Computed values

[r2SCAN ΔSCF on HSE06 geometries] amorphous HfO2 on amorphous Al2O3, O atom (bonded to 1 Al at 1.80 Å and 3 Hf at 2.21 to 2.33 Å; 2.6 Å from the defect's centre; 1.5 Å into the amorphous HfO2 from the interface) at interstitial H (charge -1; 0.1 Å into the amorphous HfO2 from the interface) in a stack (remark: atoms' shifts narrowly missed their lab check; one small model of the interface; includes a wider rearrangement of the stack): ΔBE(O 1s) vs. the interior mean of defect-free amorphous HfO2 = 0.31 eV
[LAK with a full core hole on r2SCAN geometries] In2O3 in the amorphous phase, O atom (neighbours In at 2.07 Å (which has 4 O), In at 2.11 Å (5 O), In at 2.14 Å (5 O); 2.1 Å from the defect) at an O vacancy (charge +2; the missing O was bonded to 4 In; nearest metals In at 2.2 Å, In at 2.6 Å, In at 2.7 Å, In at 2.8 Å and In at 3.6 Å), spectral broadening 1 eV, measured ZnO peak used as the energy calibration standard (remark: such values missed their lab check; a learned potential made the glass; includes a lasting rearrangement of the glass): O K-edge absorption onset at a cross section of 0.25 Mb = 531.46 eV, spectral centroid Ec of the oxygen K-edge absorption in the range 528 to 548 eV = 537.83 eV, O K-edge XAS peak position (1st of 3 peaks) = 533.1 eV, position of the 2nd of 3 oxygen K-edge absorption peaks = 539.0 eV, O K-edge absorption peak energy (3rd of 3 peaks) = 544.4 eV
[HSE06] ordered Hf0.5Zr0.5O2 (space group Pc, #7), W(Hf)-Al(Hf), polar orthorhombic phase, Hf and Zr in alternate (001) planes, charge -1, spin 1, about C1 symmetry, nucleus: Hf with 7 O at 2.05 to 2.26 Å, 3.54 Å from the atom with the most spin (remark: hardly checked against measurements for such a metal; the isotropic part lacks core polarization): hafnium-177 hyperfine interaction tensor eigenvalue closest to zero = 3.43 MHz, ¹⁷⁷Hf principal hyperfine coupling constant (middle by magnitude) = 3.62 MHz, largest-magnitude principal value of the ¹⁷⁷Hf hyperfine tensor = 4.26 MHz
[HISS] disilicon dinitride oxide (Si2N2O) (space group Cmc21, #36), P(Si), spin-polarized, total moment 0 μB at charge state -1 and 1 μB at charge state -2 (remark: it has rearranged away from the named sites; one charge is never the lowest (negative U); one vibration describes it poorly; the carrier changes its orbital on the way; from an extrapolated curve; such barriers missed their lab check, and real ones can be far lower): Marcus barrier for conduction-band electron capture by the -1 charge state = 0.43 eV